Computed values

| compound | symmetry | system | method | remark | electron effective mass m* [m0] |
|---|---|---|---|---|---|
| TiZrS4 | P3m1 | - | PBE+D3(BJ) | doubtful: the gap is so narrow that the bands may be inverted | 0.98 |
| Hf3ZrO8 (hafnium zirconium oxide) | P-42m | - | DFT (r2SCAN) | - | 0.94 |
| BaPbTiSnO6 | P42/mmc | uniaxial strain ε = -0.8% along [001] | RPBE | doubtful | 0.58 |
| Li2TaNbO6 | Amm2 | - | DFT (PBE) | doubtful | 2.73 |